Simulation summary

| formula | space group | method | remark | highest zone-center phonon frequency [cm⁻¹] |
|---|---|---|---|---|
| CaHfPb2O6 | P4mm, no. 99 | PBEsol | without LO-TO splitting | 724 |
| Nb3MoN2 | P3m1 | PBEsol | without LO-TO splitting | 552 |
| Pb4SnSe4Te | R3m, no. 160 | PET-OMAD-S (machine-learned potential) | without LO-TO splitting | 150 |
| Cd2Mg6S5Te3 | P3m1, no. 156 | PET-MAD-S 1.6 (machine-learned potential) | without LO-TO splitting | 384 |
| Cu2ZnTiS2Se2 | Fmm2, no. 42 | PBEsol | without LO-TO splitting | 401 |
| Sc4InAl2N7 | R-3m, no. 166 | SevenNet-0+D3(BJ) (machine-learned potential) | without LO-TO splitting | 704 |
| HfZr3Sb2P2 | P3m1 | PET-OMAD-S (machine-learned potential) | without LO-TO splitting | 382 |
| CuRhSnSe4 | Imma, no. 74 | MACE-MPA-0 (machine-learned potential) | without LO-TO splitting | 218 |
| CoNi4 | R-3m, no. 166 | EAM (force field) | without LO-TO splitting | 305 |
| Nb6FeSb2 | P-62m, no. 189 | PET-OMat-S (machine-learned potential) | without LO-TO splitting | 234 |
| OsCuO3 | R-3, no. 148 | PET-OMat-S (machine-learned potential) | doubtful: it relaxed to a cell whose proportions differ from the given one's by over 8%; without LO-TO splitting | 554 |
| MgGeSi2N4 | I-4, no. 82 | PET-OMat-S (machine-learned potential) | without LO-TO splitting | 870 |